## B8Co7Ni (Pm), point defect V(B)^0 (site 3 of 8), 32-atom cell, from the pure elements
HSE06 hybrid DFT results
remark: doubtful: it includes the strain energy of another functional's geometry
defect formation enthalpy ΔH_f: 1.36 eV

## Mo5NbW2 (I4/mmm), point defect Mo(Nb)^0, 32-atom cell, from the pure elements
HSE06 hybrid DFT results
remark: doubtful: it includes the strain energy of another functional's geometry
defect formation enthalpy ΔH_f: 0.50 eV

## Fe8GaHf3 (Cm), point defect Ga(Fe)^0 (site 4 of 4), 36-atom cell, from the pure elements
r2SCAN meta-GGA results
remark: doubtful
defect formation enthalpy ΔH_f: -0.41 eV

## CoCr4InSe8 (F-43m), point defect Co(Se)^0 (next to 1 Co and 3 Cr), 28-atom cell, from the pure elements
DFT (PBEsol) results
remark: doubtful
defect formation enthalpy ΔH_f: 3.94 eV